First-principles data

- Nd2(SO4)3 [C2/c]: r2SCAN meta-GGA ΔH_f -2.31 eV atom⁻¹; vs observed: formation enthalpy -3968 kJ/mol, or -2.419 eV/atom (298 K)
- orthorhombic Cu₂ZnO₄ [Pbcm]: r2SCAN meta-GGA energy separation between the two highest valence bands 0.00 eV
- CsH3 [Cmcm]: r2SCAN meta-GGA m_h* along c 0.79 m_e, m_h* along a 3.8 m_e, hole effective mass along the b axis 6.5 m_e
- SrScO(AsO4) [C2/c]: r2SCAN meta-GGA magnitude of C_Q(Sc) 69.4 MHz, maximum scandium nuclear quadrupole resonance (NQR) frequency 14.8 MHz, electric field gradient (EFG) V_zz at arsenic nuclei 1.73 ×10²¹ V/m², EFG asymmetry parameter η at the As site 0.53, magnitude of C_Q(As) 13.0 MHz, maximum arsenic nuclear quadrupole resonance (NQR) frequency 6.78 MHz
- Hf3Co2RhAl3 [P-62m]: r2SCAN meta-GGA elastic stiffness C11 239 GPa, elastic stiffness C12 102 GPa, elastic stiffness C13 130 GPa, elastic stiffness C33 180 GPa, elastic stiffness C44 105 GPa
- tetragonal CaGa₂Al₂ [P4/nmm]: r2SCAN meta-GGA ΔH_f -0.36 eV atom⁻¹
- orthorhombic LaHf₂F₁₁ [Ibam]: r2SCAN meta-GGA density of states effective mass for electrons 26 m_e, effective DOS N_c (T = 300 K) 3.4e+21 cm⁻³, energy separation to the next conduction band 0.00 eV, effective mass of a hole (m*_h) 9.9 m_e, DOS effective mass m*_DOS (holes) 10 m_e, N_V (300 K) 8e+20 cm⁻³
- monoclinic MnScSe₃ [C2/m]: HSE06 hybrid DFT calculated smallest direct band-gap energy E_g,dir 0.78 eV